Calculations on a two-dimensional (2D) nanosheet of HfTaSe2Te2 in P2/m (number of layers: 1) with HSE06+D3(BJ) (remark: doubtful) yield a work function of 4.61 eV.

With r²SCAN, we obtain for the FeIr3Zn2(010) surface in Cmmm (d_slab = 19.0 Å) a work function of 5.08 eV.

With PBEsol, we obtain for the Co2PtCu2(110) surface in Immm (d_slab = 6.3 Å) a work function of 5.20 eV.

With PBEsol, we obtain for the (100) surface of Pd6ZnSi in I4/mmm (6.1 Å film) a work function of 5.11 eV.

Calculations on the Fe4Co3(0001) surface in R-3m (d_slab = 11.3 Å) with HSE06 yield a work function of 3.85 eV.

With PBEsol, we obtain for a (0001) surface slab of MoRu2 (≈13-Å-thick layer) a work function of 4.73 eV.

With HSE06, we obtain for the Ru3CuAl2(10-10) surface in P-3m1 (d_slab = 7.3 Å) a work function of 4.84 eV.

Calculations on the Ba3FeSb2O6(10-10) surface in P-3m1 (d_slab = 15.0 Å) with HSE06 (remark: not the ground state; doubtful: the cells may be in different spin or electronic states, so their differences needn't come from the stated change) yield a work function of 2.58 eV.

With HSE06, we obtain for the Y6AuAg5(001) surface in P2/m (d_slab = 7.6 Å) a work function of 3.25 eV.

Calculations on the (100) surface of BaIrGe in P4/nmm (4.2 Å film) with LDA yield a work function of 2.22 eV.

Calculations on the Fe3Co2(110) surface in P4/mmm (d_slab = 5.9 Å) with PBEsol yield a work function of 4.97 eV.

With r²SCAN, we obtain for the (110) surface of CaLa2Ni4Ga2 in C2/m (7.6 Å film) a work function of 2.81 eV.

With r2SCAN+SOC, we obtain for the (0001) surface of MgPt3Ga3 in R-3 (11.5 Å film) a work function of 3.80 eV.

Calculations on the ZrV2Ru3(110) surface in P4/mmm (d_slab = 8.4 Å) with mBEEF yield a work function of 4.43 eV.

Calculations on a (100) surface slab of Pd8Au3 (around 8 Å thick, {510} surface in the parent cubic setting, substitutional Pt on the outermost Pd sites) with HSE06 yield a work function of 5.23 eV.

With r²SCAN, we obtain for the YAuAgIn(110) surface in F-43m (d_slab = 7.3 Å) a work function of 3.87 eV.

Calculations on a (001) surface slab of CaNiIn2 (≈8 Å thick, In → Cd substitution at the outermost In sites) with PBEsol yield a work function of 3.95 eV.

Calculations on a (001) surface slab of La3Pt3P2 (~8 Å thick, indexed on the ordered crystal's axes) with HSE06 yield a work function of 3.72 eV.

With r2SCAN+D3(BJ)+SOC, we obtain for the (010) surface of La5YIn6 in Immm (7.7 Å film) a work function of 3.66 eV.

With HSE06, we obtain for the La2PdAgGe2(11-20) surface in P-6m2 (d_slab = 8.8 Å) a work function of 3.94 eV.

With SOGGA, we obtain for a (100) surface slab of CaPtAl (≈7 Å thick, Al → Ga substitution at the outermost Al sites) (remark: doubtful) a work function of 3.94 eV.

With PBEsol, we obtain for the CoPt2Ni3(010) surface in Cm (d_slab = 7.9 Å) a work function of 4.92 eV.

Calculations on a (100) surface slab of LaCoPO (≈10 Å thick, La → Y substitution at the outermost La sites) with PBEsol yield a work function of 4.13 eV.

Calculations on the Y4CoAg(100) surface in C2/c (d_slab = 4.1 Å) with vdW-DF-C09 yield a work function of 2.08 eV.